Calculated properties

1. TbPtIn5 (space group P4/mmm): isotropic Eliashberg theory in r2SCAN superconducting critical temperature Tc (isotropic Migdal–Eliashberg, r2SCAN) 0.3 K
2. Ti3Si2 (space group P4/mbm): isotropic Eliashberg theory in r2SCAN superconducting critical temperature Tc (isotropic Migdal–Eliashberg, r2SCAN) 0.0 K
3. Dy₂Al₃Si₂ (space group C2/m, no. 12): isotropic Eliashberg theory in r2SCAN superconducting critical temperature Tc (isotropic Migdal–Eliashberg, r2SCAN) 0.0 K
4. AlTi₄N₃ MAX phase: isotropic Eliashberg theory in r2SCAN superconducting critical temperature Tc (isotropic Migdal–Eliashberg, r2SCAN) 0.0 K
5. ZrTaN (space group P4/nmm, no. 129): isotropic Eliashberg theory in r2SCAN superconducting critical temperature Tc (isotropic Migdal–Eliashberg, r2SCAN) 1.9 K